According to DFT-PBEsol, Sc on Ti's site in α-Ti (space group P63/mmc) (remark: this method missed its lab check) has a minimum principal component of the elastic dipole tensor (positive = expansive) of 3.1 eV, an intermediate eigenvalue of the elastic dipole tensor (positive for lattice expansion) of 4.1 eV and a maximum eigenvalue of the elastic dipole tensor P_ij (positive = expansive) of 4.1 eV.

At the DD-r2SCAN level, the Au_Si defect in β-trisilicon tetranitride (space group P6₃/m, #176) (ground-state structure at each charge state q) (remark: the spin is unsure; not checked against measurements) shows an E(-/2-) - E_VBM of 2.85 eV, a pressure coefficient of ε(-1/-2) − E_V of 27 meV/GPa and a d[E_C − ε(-1/-2)]/dP of -13 meV/GPa.

According to DFT-PBEsol, the Ru-on-Al point defect in the 52.2° asymmetric (3 4̄ 0)//(2 1̄1 10) Σ75 grain boundary of RuAl (CsCl structure) (lowest-energy configuration found, 3.0 antisites/nm²) (remark: not checked against measurements) has an average segregation energy per antisite atom relative to a substitutional site in bulk RuAl (negative if bound) of -0.75 eV.

At the ωB97M-V/SMD//B3LYP-D4 with no outer waters level, [In(H₂O)₆]³⁺ + H₂PO₂⁻ ⇌ [In(H₂PO₂)(H₂O)₅]²⁺ + H₂O in water (ligand, in any protonation state: hypophosphite) (remark: this method missed its lab check; the method's mean absolute error on like measurements is 8.1 log units) shows a log stability constant (log₁₀ K) at 25 °C of 11.3 and a standard reaction free energy ΔG° at 25 °C of -64.4 kJ mol⁻¹.

According to ωB97X-D3(BJ), gaseous NiCl2(SMe2)⁻ (doublet, anion of: dichloro(dimethyl sulfide)nickel) has an E_ZPE of 2.167 eV.

At the r2SCAN+rVV10 level, a vacuum-separated HfO₂ (100) slab containing 8 cation planes and constructed from the non-centrosymmetric orthorhombic structure (space group Pca2_1) (polar axis [001], F-substituted surfaces, 2 O per 25 Å² on each face exchanged for 2 F apiece) (remark: not checked against measurements; the k-mesh can miss a band edge) shows a two-surface average ionization energy (IE) of 9.53 eV, a χ (mean of both faces) of 4.49 eV and a calculated band gap (counting any surface states) of 5.04 eV.

At the DFT (r2SCAN) level, a Ga atom (bonded to 5 O; 3.97 Å from the defect) at an O vacancy (charge +2; the missing O was bonded to 1 In, 1 Ga and 2 Zn; nearest metals Zn at 1.7 Å, In at 2.3 Å, Ga at 2.5 Å, Zn at 3.1 Å and Zn at 3.3 Å) in amorphous In-Ga-Zn-O (In:Ga:Zn = 1:1:2) (remark: such values missed their lab check; a learned potential made the glass; includes a lasting rearrangement of the glass) shows a nuclear quadrupole coupling constant C_Q of ⁷¹Ga of -11.0 MHz and an asymmetry parameter of the nuclear quadrupole interaction of 0.36.

At the DFT (r2SCAN) level, Al on N's site in a stack of amorphous SiO₂ between TiN(001) electrodes with 1.7 more O per nm² (at interface 1, 2.0 Å from the electrode's outer plane, bonded to 5 Ti, 8.6×10¹³ per cm²) (remark: one site in one model; the defect moves or rebonds away from this site) shows a d_min of the Al atom (bond to O) of 1.79 Å and a Bader partial charge of Al of 0.90 e.

At the PW6B95-D3(BJ)//ωB97X-D3(BJ) level, the gas-phase reaction Si(OCH3)3(CH2CH2CH3) + Si(O)(OSiH3)3 → Si(OCH2)(OCH3)2(CH2CH2CH3) + Si(OH)(OSiH3)3 (second reactant: a molecular model of a non-bridging oxygen, which is an Si-O radical; surface modeled: silica) (remark: not checked against measurements) shows a ΔH of reaction at 298 K of -103.8 kJ mol⁻¹.

According to DFT (LDA), rutile TiO2 with 1 La for Ti and 1 interstitial H in 16 formula units (lowest arrangement found, stress-free, space group P1, the ideal rutile cell's axes a ≤ b) (remark: not checked against measurements; the rutile cell is partly reconstructed; the rutile cell can't hold a distortion that may lower it) has a cell parameter a of 4.543 Å, a length of lattice vector b of 4.640 Å, a lattice constant c of 2.982 Å, a V_f.u. of 31.43 Å³ and a maximum deviation of the cell angles from 90° of 0.9 degrees.

At the r2SCAN + Landauer transport level, Ru at the Σ5 (210)[001] symmetric tilt grain boundary in fcc Rh (substituting for Rh, 1.24 solute atoms per nm²) (remark: this method missed its lab check on pure metals' clean boundaries; may not be converged) shows a change in specific resistance relative to the clean grain boundary of 0.026 fΩ m², an ASR (area-specific resistance) of 0.334 fΩ m², a R̄ of 44.1 % and a conductance per area from the Landauer formula of 1.318 ×10¹⁵ S/m².

At the transition-state theory on rev-vdW-DF2//r2SCAN+rVV10 level, the reaction Ru(tmm)(CO)3 → Ru(tmm)(CO)2* + CO (Ru(tmm)(CO)3 = tricarbonyl(trimethylenemethane)ruthenium) at a full inhibitor layer of 1,3-dimethylimidazol-2-ylidene (bound by IMe + H* → C5H9N2*; 0.7 per nm²) on methyl-terminated amorphous SiO₂ with residual OH (2.8 Si-CH₃ and 1.4 OH per nm²), a model of SiOCH (1.45 nm² supercell, gas pressure 10 Pa) (remark: not checked against measurements; one patch of a glass that a learned potential made; the slab may have a lower form; with estimated vibrations) shows an Arrhenius activation energy of the gaseous product's desorption step, 250 °C of 0.15 eV and a log10 k_des (k_des in s⁻¹) for the gaseous product at 250 °C of 12.5.